Ir₂In₂O₇ [No. 227] / SevenNet-l3i5 (machine-learned potential) / νH 0.304 / speed of sound (longitudinal, polycrystalline) 5.540 km/s / speed of sound (shear waves, polycrystal) 2.937 km/s / Debye characteristic temperature from elastic data 430.2 K
(100)-oriented NiSrAs₂ surface [No. 63], thickness t = 8.7 Å / rMS-RPBEl (remark: doubtful: it includes the strain energy of another functional's geometry) / surface energy per unit area 0.8 J/m²